Q: What does SCAN give for the wurtzite MgTe(10-10) surface (11.9 Å thick layer)?
A: The conduction band minimum below the vacuum level is 3.05 eV.

Task: estimate the optB86b-vdW result for a sheet of BiSbTe3 in R3m (2 layers) (remark: doubtful).
Answer: conduction band minimum below the vacuum level 4.49 eV

Q: What does HSEsol give for the monoclinic In1 N5 Sc4(100) surface in C2/m, no. 12 (18.4 Å thick layer)?
A: The conduction band minimum below the vacuum level is 3.19 eV.

Q: What does revTPSS give for an atomically thin sheet of As4 S3 Se3 (remark: doubtful)?
A: The conduction band minimum below the vacuum level is 3.61 eV.

Task: estimate the GGA-PBE result for the trigonal As1 Cd2 Cl1(11-20) surface in P3m1, no. 156 (4.5 Å thick layer).
Answer: conduction band minimum below the vacuum level 3.74 eV

Q: What does DFT-LDA give for an atomically thin sheet of trigonal Ge1 S4 Se4 Sn3 in P3m1, no. 156 (2L) (remark: doubtful)?
A: The conduction band minimum below the vacuum level is 6.11 eV.

Q: What does HSE06@PBE give for the (110) surface of chalcopyrite LiInSe2 in I-42d (6.3 Å film)?
A: The conduction band minimum below the vacuum level is 3.63 eV.

Q: What does HSE06@PBE give for the monoclinic Ge1 Si2(001) surface in C2/m, no. 12 (H-passivated thin film, t = 4.5 Å)?
A: The conduction band minimum below the vacuum level is 2.98 eV.

Q: What does HSEsol give for the (11-20) surface of CuPt-ordered InGaSb2 in R3m (9.1 Å film)?
A: The conduction band minimum below the vacuum level is 3.86 eV.

Task: estimate the WC result for an atomically thin sheet of Ge1 Se1.
Answer: conduction band minimum below the vacuum level 3.53 eV

Task: estimate the DFT-LDA result for an atomically thin sheet of rhombohedral Cr2 Se2 Te1 in R3m, no. 160 (1 monolayer) (remark: doubtful).
Answer: conduction band minimum below the vacuum level 5.33 eV

Task: estimate the GGA-PBE result for the monoclinic Cd1 Mg5 O6(100) surface in C2/m, no. 12 (4.6 Å thick layer).
Answer: conduction band minimum below the vacuum level 3.78 eV

Q: What does HSE06@PBE give for an atomically thin sheet of Mo4 S6 Se1 Te1 (remark: doubtful)?
A: The conduction band minimum below the vacuum level is 4.01 eV.

Q: What does HSE06+D3(BJ) give for the monoclinic Ag1 P2(100) surface in P2_1/c, no. 14 (11.3 Å thick layer)?
A: The conduction band minimum below the vacuum level is 2.60 eV.

When HgTe (F-43m) is measured, the electron affinity is 5.5 eV.
Task: estimate the GGA-PBE result for the (10-10) surface of cinnabar HgTe in P3121 (9.6 Å film).
Answer: conduction band minimum below the vacuum level 4.18 eV

Task: estimate the HSE06@PBE result for the trigonal Cd2 Hg1 S2 Se1(11-20) surface in P3m1, no. 156 (4.3 Å thick layer).
Answer: conduction band minimum below the vacuum level 3.88 eV

Q: What does GGA-PBEsol give for the orthorhombic Al1 As3 Ga1 In1(100) surface in Imm2, no. 44 (4.1 Å thick layer)?
A: The conduction band minimum below the vacuum level is 3.76 eV.

Q: What does GGA-PBE give for the rhombohedral Ga1 In1 O3(0001) surface in R-3, no. 148 (14.1 Å thick layer)?
A: The conduction band minimum below the vacuum level is 4.32 eV.

Task: estimate the DFT-LDA result for the tetragonal B1 Nb1 O4(110) surface in I4_1/amd, no. 141 (8.7 Å thick layer).
Answer: conduction band minimum below the vacuum level 5.40 eV

Q: What does GGA-PBE give for the orthorhombic Hf1 O4 Zr1(010) surface in Pmmn, no. 59 (3.6 Å thick layer)?
A: The conduction band minimum below the vacuum level is 2.60 eV.

Q: What does GGA-PBEsol give for the rhombohedral Pb4 Se1 Sn1 Te4(11-20) surface in R3m, no. 160 (6.8 Å thick layer)?
A: The conduction band minimum below the vacuum level is 4.10 eV.

Experimentally, Ag2 S1 (P21/c) has an electron affinity of 3.66 eV.
Task: estimate the GGA-PBE result for the orthorhombic Ag2 S1(100) surface in Cmcm, no. 63 (7.0 Å thick layer).
Answer: conduction band minimum below the vacuum level 4.20 eV

Task: estimate the HSE result for the (100) surface of Pb2SnSe2Te in Imm2 (8.7 Å film).
Answer: conduction band minimum below the vacuum level 3.66 eV

Task: estimate the PBE0@PBE result for a sheet of Bi5SbTe9 in Cm (2 layers).
Answer: conduction band minimum below the vacuum level 3.98 eV

In experiments on GaSe (phase not stated), the electron affinity is 3.35 eV.
Task: estimate the PBE+D3(BJ) result for a sheet of GaSe in P-6m2 (3 layers).
Answer: conduction band minimum below the vacuum level 4.06 eV

Task: estimate the SCAN result for an atomically thin sheet of S1 Se1 Zr1 (remark: doubtful).
Answer: conduction band minimum below the vacuum level 5.09 eV

Q: What does HSE give for a (010) film of SnSiO4 (about 9 Å thick ({100} on the underlying tetragonal axes), with S for the outermost O)?
A: The conduction band minimum below the vacuum level is 3.81 eV.

Task: estimate the rev-vdW-DF2 result for an atomically thin sheet of 2H-WTe2 in P6_3/mmc, no. 194 (2L).
Answer: conduction band minimum below the vacuum level 3.85 eV

Q: What does GGA-PBE give for the cubic Cl1 Tl1(001) surface in Fm-3m, no. 225 (16.3 Å thick layer)?
A: The conduction band minimum below the vacuum level is 2.77 eV.

Q: What does HSE06@PBE give for the trigonal As3 Ga5 In1 P3(10-10) surface in P31m, no. 157 (18.1 Å thick layer)?
A: The conduction band minimum below the vacuum level is 3.73 eV.

Task: estimate the GGA-PBE result for the (001) surface of ScAlO3 perovskite in Pnma (5.0 Å film).
Answer: conduction band minimum below the vacuum level 2.81 eV

Task: estimate the GGA-PBEsol result for the scheelite HfGeO4(001) surface (10.4 Å thick layer).
Answer: conduction band minimum below the vacuum level 3.85 eV